1. InGaZnO₄ (amorphous, quench rate = 3 K/ps), In atom (bonded to 7 O; to 6 O without the defect; 3.64 Å from the defect) at an O vacancy holding one H (charge +1; as H on metal; the missing O was bonded to 2 Ga and 1 Zn; nearest metals Ga at 1.7 Å, Zn at 1.8 Å, Ga at 2.1 Å, Zn at 3.6 Å and In at 3.6 Å): r2SCAN (remark: not checked against measurements; a learned potential made the glass; includes a lasting rearrangement of the glass; without the cell's charged background, about 0.2 eV higher per unit of positive charge; with the core hole its sign may differ) initial-state ΔBE(In 1s) vs. the In mean in the defect-free film 0.15 eV, In 1s binding energy shift without final-state effects, relative to the same atom in the absence of the defect -0.04 eV